Simulation summary

At the GGA-PBEsol level, LaY3Sc4Sb4 (space group I4mm) shows a density of states within about 0.4 eV of the Fermi level of 0.956 states/eV per atom, a shear modulus (Hill average) of 41.83 GPa, a Young's modulus (Hill average) of 105.6 GPa, a highest zone-centre vibration of the computed cell of 251.9 cm⁻¹, an energy of mixing from YScSb and LaScSb in the P4/nmm structure of 13.33 meV/atom and a Poisson's ratio (Hill average) of 0.262.

At the r2SCAN+D3(BJ) level, InGa$_5$NPBi$_4$ (space group No. 25) (fixed InGa$_5$NPSb$_4$ cell) shows a density of states within about 0.4 eV of the Fermi level of 0.100 states/eV per atom.

At the AM05 level, Ni$_2$CoTa (space group No. 69) shows a density of states within about 0.4 eV of the Fermi level of 1.109 states/eV per atom.

At the r²SCAN level, Au$_5$AgPt$_2$ (space group No. 139) shows a density of states within about 0.4 eV of the Fermi level of 0.390 states/eV per atom.

At the PBEsol+SOC level, IrPt2 (space group C2/m) shows a density of states within about 0.4 eV of the Fermi level of 1.380 states/eV per atom.

According to LDA, WTi$_2$C$_2$Si (space group No. 187) has a density of states within about 0.4 eV of the Fermi level of 0.395 states/eV per atom.

According to r2SCAN+SOC, Pd6In3Tl2Ga (space group Cmmm) has a density of states within about 0.4 eV of the Fermi level of 0.334 states/eV per atom.

According to GGA-PBEsol, Al$_3$Cu$_6$SrBa$_2$ (space group No. 12) (remark: doubtful: the k-mesh, or the interpolation on it, may be too coarse) has a density of states within about 0.4 eV of the Fermi level of 0.571 states/eV per atom.

According to GGA-PBEsol, Fe$_2$MgO$_3$ (space group No. 71) has a density of states within about 0.4 eV of the Fermi level of 0.440 states/eV per atom, a spin polarisation near the Fermi level of -78.67 %, a highest zone-centre vibration of the computed cell of 494.1 cm⁻¹ and a largest spin moment on one atom of 3.494 μB.

At the r2SCAN+D3(BJ) level, Sc6As2PSe3 (space group C2/m) (+1.2% uniaxial strain along [100]) shows a density of states within about 0.4 eV of the Fermi level of 0.393 states/eV per atom, an energy relative to the unstrained cell of 1.374 meV/atom and a uniaxial stress, positive in tension of 1.855 GPa.

At the HSE level, Ag$_2$Pd$_3$Ni$_5$ (space group No. 5) (remark: doubtful: the cell isn't fully relaxed) shows a density of states within about 0.4 eV of the Fermi level of 0.279 states/eV per atom, a spin polarisation near the Fermi level of -13.77 % and a largest spin moment on one atom of 1.028 μB.

According to r2SCAN+rVV10, ReWSe$_3$Te (space group No. 156) has a density of states within about 0.4 eV of the Fermi level of 0.380 states/eV per atom, a spin polarisation near the Fermi level of 29.20 % and a largest spin moment on one atom of 0.895 μB.